Computed values

crystal  symmetry  case  theory  result  experimental value
BiI3 (bismuth iodide)  P42212, tetragonal  -  PBE  magnetic moment 0.00 Bohr magnetons per atom  -
K2CaCrCl6 (potassium calcium chromium chloride)  P-1, triclinic  -  r2SCAN+rVV10  formation energy per atom -2.22 eV atom⁻¹  -
Fe7TiO12 (iron titanium oxide)  R3m, rhombohedral  -  r2SCAN+U  mass per unit volume 4.82 g cm⁻³  -
pyrite-type CoPS  -  -  HSE06  calculated band gap 2.08 eV  CoPS (pyrite-type derivative, tetragonal): band gap 0.4 eV (298 K)
Cr3Si11O16Se9  P-3m1  -  r2SCAN  largest atomic magnetic moment 2.91 μB; spontaneous magnetization 0.00 T; energy by which FM order is favored over the best competing order -26 meV per magnetic atom  -
VCl2 (vanadium chloride)  Fd-3m, cubic  -  a test of r2SCAN+rVV10's magnetic order (no splitting calculated)  mean AM spin splitting at the HSE06 level 0.000 eV  -
RbAgS (rubidium silver sulfide)  P-6m2, hexagonal  -  HSE06  calculated band gap 1.30 eV  -
CrFSe  I41md, tetragonal  -  PBE  cell volume per atom 19.0 Å3/atom  -
Cu3MnFeS4 (copper manganese iron sulfide)  I-42m, tetragonal  -  r2SCAN  magnetic moment 0.00 Bohr magnetons per atom  -
BrCr2CuTe3  Ima2, orthorhombic  -  r2SCAN+rVV10  cell volume per atom 24.6 Å3/atom  -
Ag3TaS4 (silver tantalum sulfide)  Pmn21, orthorhombic  -  r2SCAN  magnetic moment 0.00 Bohr magnetons per atom  -
CeCoIn5 intermetallic  P4/mmm, tetragonal  -  r2SCAN  largest atomic magnetic moment 1.06 μB; spontaneous magnetization 0.00 T; unsigned degree of spin polarisation at EF 0.0 %  -
Ba3Al4Si2 (barium aluminum silicide)  Cmcm, orthorhombic  nonmagnetic calculation  r2SCAN  cell volume per atom 29.1 Å3/atom  -
Li3NbO4 (lithium niobium oxide)  Pmn21, orthorhombic  -  r2SCAN  high-frequency dielectric constant ε∞ (r2SCAN) 3.07  -
BiIO2Sr  C2/m, monoclinic  -  r2SCAN+rVV10  mass per unit volume 6.64 g cm⁻³; cohesive energy 4.38 eV atom⁻¹  -
SrPd3O4  Pm-3n  -  r2SCAN  mass per unit volume 7.83 g cm⁻³; energy above the lowest-energy combination of other phases -87 meV/atom; cohesive energy 4.49 eV atom⁻¹; density of states at the Fermi level 0.14 per eV per atom  -